First-principles data

| Compound | Theory | Volumetric elastic modulus [GPa] | Shear elastic modulus [GPa] | E [GPa] |
|---|---|---|---|---|
| cubic MnZrF₆ | r²SCAN+U | 77 | 27 | 74 |